Computed values

## clean Rh(111), ordered monolayer of the phosphonic acid C11H23O3P (R-PO(OH)2 → RPO3H* + ½ H2, R = undec-10-enyl), 4.6 molecules per nm², 2 per cell
optB88-vdW on rev-vdW-DF2 geometries results
remark: not checked against measurements; noisy by about 0.05 eV
work function of the uncoated surface: 5.47 eV

## pristine Ta-terminated θ-TaN (0001) surface, ordered monolayer of the amine C10H6F17N (R-NH2 → RNH2*, R = 1H,1H,2H,2H-perfluorodecyl), 2.69 molecules per nm², 1 per cell
BEEF-vdW on rev-vdW-DF2 geometries results
remark: not checked against measurements
work function of the uncoated surface: 5.25 eV

## clean Ag(111), ordered monolayer of the amine C12H27N (R-NH2 → RNH2*, R = dodecyl), 5.56 molecules per nm², 2 per cell
optB88-vdW on rev-vdW-DF2 geometries results
remark: not checked against measurements; noisy by about 0.05 eV
work function of the uncoated surface: 4.79 eV

## clean Al(111), ordered monolayer of the carboxylic acid C13H26O2 (R-COOH → RCOO* + ½ H2, R = dodecyl), 3.63 molecules per nm², 1 per cell
rev-vdW-DF2 results
remark: not checked against measurements
work function of the uncoated surface: 4.30 eV

## clean Cu(110), ordered monolayer of the phosphonic acid C6H7O3P (R-PO(OH)2 → RPO3H* + ½ H2, R = phenyl), 3.72 molecules per nm², 1 per cell
BEEF-vdW on rev-vdW-DF2 geometries results
remark: not checked against measurements
work function of the uncoated surface: 4.66 eV

## clean Ir(111), ordered monolayer of the carboxylic acid C11H5F17O2 (R-COOH → RCOO* + ½ H2, R = 1H,1H,2H,2H-perfluorodecyl), 3.14 molecules per nm², 2 per cell
rev-vdW-DF2 results
remark: not checked against measurements
work function of the uncoated surface: 5.79 eV

## clean Mo(110), ordered monolayer of the alcohol C8H18O (R-OH → RO* + ½ H2, R = octyl), 4.09 molecules per nm², 2 per cell
optB88-vdW on rev-vdW-DF2 geometries results
remark: not checked against measurements; noisy by about 0.05 eV
work function of the uncoated surface: 4.85 eV

## clean Re(0001), ordered monolayer of the thiol C12H26S (R-SH → RS* + ½ H2, R = dodecyl), 4.36 molecules per nm², 2 per cell
optB88-vdW on rev-vdW-DF2 geometries results
remark: not checked against measurements; noisy by about 0.05 eV
work function of the uncoated surface: 5.26 eV

## bare (110) surface of RuO2, ordered monolayer of the phosphonic acid C18H39O3P (R-PO(OH)2 → RPO3H* + H*, R = octadecyl, H* on a surface anion), 3.4 molecules per nm², 2 per cell
r2SCAN+rVV10 on rev-vdW-DF2 geometries results
remark: not checked against measurements; r2SCAN+rVV10's magnetism here may be an artefact
work function of the uncoated surface: 5.62 eV

## clean Co(0001), ordered monolayer of the carboxylic acid C13H10O2 (R-COOH → RCOO* + ½ H2, R = biphenyl-4-yl), 4.76 molecules per nm², 2 per cell
optB88-vdW on rev-vdW-DF2 geometries results
remark: not checked against measurements; noisy by about 0.05 eV
work function of the uncoated surface: 5.23 eV

## bare Ta(110), ordered monolayer of the amine C18H39N (R-NH2 → RNH2*, R = octadecyl), 5.21 molecules per nm², 2 per cell
optB88-vdW on rev-vdW-DF2 geometries results
remark: not checked against measurements; noisy by about 0.05 eV
work function of the uncoated surface: 4.99 eV

## bare Ti(0001), ordered monolayer of the phosphonic acid C8H19O3P (R-PO(OH)2 → RPO3H* + ½ H2, R = octyl), 4.49 molecules per nm², 1 per cell
r2SCAN+rVV10 on rev-vdW-DF2 geometries results
remark: not checked against measurements; r2SCAN+rVV10's magnetism here may be an artefact
work function of the uncoated surface: 4.62 eV